Crystal & Space group & Case & Theory & Remark & Result \\
\hline
In7Pb2 & P-31m & - & HSE12s+SOC & - & volume 27.8 Å³/atom \\
MgZn3Se2Te2 & P3m1 & -3.6% biaxial strain in (0001), no Poisson relaxation & vdW-DF2 & without LO-TO splitting & highest optical phonon frequency at Γ 301 cm-1 \\
KAgGa2S4 & I-42m & - & PBE0 & - & calculated minimum direct band gap 2.828 eV \\
Cu4Hg2SiGeS8 & Pm & uniaxial [100] strain of -1% & CAM-B3LYP & - & calculated minimum direct band gap 4.288 eV \\
PdPtGeSi & Pmc21 & - & HSE06 & - & DOS within ~0.2 eV of E_F 0.217 states/eV per atom \\
Al3BP3As & Pmm2 & - & HSE06 & - & calculated minimum direct band gap 1.524 eV \\
FePO & P21/c & - & PBEsol & - & DOS within ~0.4 eV of E_F 0.643 states/eV per atom; spin polarization around the Fermi energy -74.47 %; maximum local spin moment 0.984 μ_B \\
1T-PtTe2 & - & (0001) plane strained biaxially by -0.8% & HSE06 & - & DOS within ~0.2 eV of E_F 0.310 states/eV per atom; average Fermi velocity 5.341 10⁵ m/s; strain energy per atom 1.774 meV per atom; ⟨σ_∥⟩ (tension positive) -1.392 GPa \\
K2CaCdSb2 & P-4m2 & uniaxial [100] strain of +2.4%, laterally clamped & HSE06 & - & calculated minimum direct band gap 1.185 eV; strain energy per atom 2.873 meV per atom; uniaxial stress (tension positive) 1.070 GPa \\
Cd4SnSe5 & Imm2 & - & PBEsol & - & m_e* 0.51 m₀ \\
ZrTa2SiC2 & P63mc & - & r²SCAN & - & crystal density 10.33 g cm⁻³; mean nearest-neighbor separation 2.302 angstrom; length of lattice vector a 3.225 angstrom; c 18.04 angstrom; Si-site bond length averaged over the 12 nearest neighbours 2.983 angstrom \\
Ag2GaScS4 & I-4 & - & LDA & - & Hill shear modulus 13.35 GPa; aggregate Young's modulus Y (VRH) 37.88 GPa; elastic stiffness constant C11 86.49 GPa; elastic stiffness constant C12 71.19 GPa; elastic stiffness constant C13 72.25 GPa \\